DFT results

Compound & System & Method & Remark & ΔH_298 with respect to the isolated reactants [kJ mol⁻¹] \\
\hline
reactant adduct in the vapor-phase protolysis step SiCl(CH3)2(OH) + H2O → SiCl(CH3)(OH)2 + CH4 & singlet state & PBE0-D3(BJ)//ωB97X-D3(BJ) & not checked against measurements & -28.3 \\
intermediate of the gas-phase ligand exchange Ti(CH3)CpCl2 + Al(CH3)3 → Ti(CH3)2CpCl + Al(CH3)2Cl & total spin 0, having both the existing and the new bonds & PW6B95-D3(BJ)//ωB97X-D3(BJ) & not checked against measurements & -29.7 \\
pre-reaction complex of the gas-phase protonolysis V(N(CH3)2)4 + CH3OH → V(N(CH3)2)3(CH3O) + HN(CH3)2 & S = 1/2 & PW6B95-D3(BJ)//ωB97X-D3(BJ) & not checked against measurements & -20.8 \\
AlH(CH3)2·(CH3)2NNH2 adduct preceding gas-phase protolysis to Al(CH3N(CH3)NH)(CH3)2 and H2 & singlet state & ωB97M-V//ωB97X-D3(BJ) & not checked against measurements & -118.9 \\
reactant-complex minimum on the gas-phase potential energy surface for the oxidative addition MoI4 + CH3OH → MoH(CH3O)I4 & triplet spin state & r2SCAN-D4//ωB97X-D3(BJ) & not checked against measurements & -49.4 \\
reactant adduct in the vapor-phase protolysis step RuO(OH)F3 + H2O → RuO(OH)2F2 + HF & singlet state & r2SCAN-D4//ωB97X-D3(BJ) (ωB97X-V for some structures) & not checked against measurements & -43.6 \\
product complex of the vapor-phase ligand redistribution TiHBr3 + AlH3 → TiH2Br2 + AlH2Br & singlet state & PBE0-D3(BJ)//ωB97X-D3(BJ) & not checked against measurements & -123.8 \\
product complex of the gas-phase abstraction MoO2(acac)2 + OH → MoO2(CH3C(O)CHC(CH2)O)(acac) + H2O & doublet; acac: acetylacetonate & r2SCAN-D4//ωB97X-D3(BJ) & not checked against measurements & -144.2 \\
intermediate in the gas-phase exchange of ligands between WBr5 and AlH(CH3)2 to give WHBr4 and Al(CH3)2Br & doublet, with both the old and the new bonds, off the path & PW6B95-D3(BJ)//ωB97X-D3(BJ) (ωB97X-V for some structures) & not checked against measurements; strong spin-orbit coupling is left out & -162.3 \\
reactant adduct in the vapor-phase protolysis step Hf(NH2)2Cl2 + NH3 → Hf(NH2)3Cl + HCl & singlet state & PW6B95-D3(BJ)//ωB97X-D3(BJ) & not checked against measurements & -76.7 \\
the reactant complex of the gas-phase protolysis PtF6 + HBr → PtBrF5 + HF & triplet & PBE0-D3(BJ)//ωB97X-D3(BJ) & not checked against measurements; strong spin-orbit coupling is left out & -34.2 \\
reactant adduct in the vapor-phase protolysis step Zr(OH)3Cl + H2O → Zr(OH)4 + HCl & singlet state & ωB97M-V//ωB97X-D3(BJ) & not checked against measurements & -53.8 \\
the product complex of the gas-phase ligand exchange MoBr4 + Al(CH3)3 → Mo(CH3)Br3 + Al(CH3)2Br & triplet & PBE0-D3(BJ)//ωB97X-D3(BJ) & not checked against measurements & -131.8 \\
reactant complex of the gas-phase ligand exchange Co(tmeda)Cl2 + SiH3N(CH3)2 → Co(N(CH3)2)(tmeda)Cl + SiH3Cl & quartet; tmeda: tetramethylethylenediamine & PW6B95-D3(BJ)//ωB97X-D3(BJ) & not checked against measurements & -36.2 \\
reactant complex of the oxidative addition Ir(Me-amd)(CO) + CH3OH → IrH(Me-amd)(CH3O)(CO) in the gas phase & singlet; Me-amd: N,N'-dimethylacetamidinate & PW6B95-D3(BJ)//ωB97X-D3(BJ) & not checked against measurements & -106.7 \\
the reactant complex of the gas-phase protolysis Ga(CH3O)2(CH3) + CH3OH → Ga(CH3O)3 + CH4 & singlet & PBE0-D3(BJ)//ωB97X-D3(BJ) & not checked against measurements & -63.2 \\
reactant complex of the gas-phase abstraction Co(Me-amd)2 + CH3 → Co(CH3NC(CH3)NCH2)(Me-amd) + CH4 & triplet; Me-amd: N,N'-dimethylacetamidinate & PBE0-D3(BJ)//ωB97X-D3(BJ) & not checked against measurements & -73.2 \\
an intermediate of the gas-phase ligand exchange Nb((CH3)3CN)(N(CH3)2)3 + Al(CH3)2Cl → Nb((CH3)3CN)(N(CH3)2)2Cl + Al(N(CH3)2)(CH3)2 & singlet, with both the old and the new bonds & PW6B95-D3(BJ)//ωB97X-D3(BJ) & not checked against measurements & -154.6 \\
reactant adduct in the vapor-phase protolysis step WO(CH3O)F3 + CH3OH → WO(CH3O)2F2 + HF & singlet state & r2SCAN-D4//ωB97X-D3(BJ) & not checked against measurements & -78.6 \\
product complex of the gas-phase ligand exchange Mo(CH2CHCH2)Cp(CO)2 + SiCl4 → MoCpCl(CO)2 + SiCl3CH2CHCH2 & singlet state & ωB97M-V//ωB97X-D3(BJ) & not checked against measurements & -6.5 \\
intermediate in the gas-phase exchange of ligands between HfCl4 and BBr3 to give HfBrCl3 and BBr2Cl & total spin 0, having both the existing and the new bonds & ωB97M-V//ωB97X-D3(BJ) & not checked against measurements & -24.3 \\
intermediate in the gas-phase protonolysis reaction SiCl(CH3)3 + PH3 → CH3Si(CH3)2PH2 + HCl & 2S + 1 = 1, sole reacting bonds: old H-P, new Si-P & r2SCAN-D4//ωB97X-D3(BJ) & not checked against measurements & 111.9 \\
reactant complex (RC) for the ligand-exchange reaction RuHCl(CO)3 + AlH3 → RuH2(CO)3 + AlH2Cl in the gas phase & singlet state & ωB97M-V//ωB97X-D3(BJ) & not checked against measurements & -156.3 \\
reactant complex (RC) for the ligand-exchange reaction WH(CH3)5 + AlH3 → WH2(CH3)4 + AlH2(CH3) in the gas phase & singlet state & ωB97M-V//ωB97X-D3(BJ) & not checked against measurements & -135.8 \\